MgTiRhGa (#216) by HSE06 → calculated VBM–CBM gap 1.15 eV